{"compound": "Hf2VS4Te2", "space_group": "Cm", "method": "MS1", "magnetic moment [μB per atom]": 0.17}
{"compound": "NbW4Mo2", "space_group": "Cm", "method": "LDA+SOC", "calculated band gap [eV]": 0.00}
{"compound": "MnAu5", "space_group": "Pmmn", "system": "no spin", "method": "r²SCAN-L", "remark": "doubtful: it includes the strain energy of another functional's geometry", "energy relative to the ferromagnetic start [meV per Mn atom]": 2538}
{"compound": "Mg3La3CoPd2", "space_group": "P-62m", "method": "BLYP", "remark": "doubtful: it includes the strain energy of another functional's geometry", "formation energy [eV per atom]": -0.55}
{"compound": "NbMoAuAl5", "space_group": "Pmm2", "method": "PET-OMAD-S (machine-learned potential)", "remark": "without LO-TO splitting", "highest zone-center phonon [cm⁻¹]": 366}
{"compound": "Ag2NiSn", "space_group": "P4/nmm", "method": "PBEsol", "lattice constant a [Å]": 4.154, "lattice constant c [Å]": 7.482, "density [g/cm³]": 10.11, "mean distance to the nearest neighbour [Å]": 2.698}
{"compound": "C2N2Se3", "space_group": "Pnma", "system": "on the lattice of C2N2S3", "method": "rVV10", "shear modulus (Hill average) [GPa]": 10.61, "Young's modulus (Hill average) [GPa]": 28.53, "Poisson's ratio (Hill average)": 0.344}
{"compound": "ClF", "space_group": "P21/c", "method": "r²SCAN+D3(BJ)", "calculated smallest direct gap [eV]": 2.436}
{"compound": "HgMg4S5", "space_group": "I-4", "system": "+4.5% uniaxial strain along [110]", "method": "r2SCAN", "volume [Å³ per atom]": 23.4}
{"compound": "FeNi4Zn3", "space_group": "P4/mmm", "system": "+1% biaxial strain in the (001) plane", "method": "PBEsol", "energy relative to the unstrained cell [meV/atom]": 0.594, "mean in-plane stress, positive in tension [GPa]": 0.974}
{"compound": "Sn2TiS2Se4", "space_group": "P3m1", "method": "LDA", "remark": "doubtful: it includes the strain energy of another functional's geometry", "formation energy [eV per atom]": -0.69}
{"compound": "In2GaBP4", "space_group": "P1", "method": "HSE06", "calculated band gap [eV]": 1.26}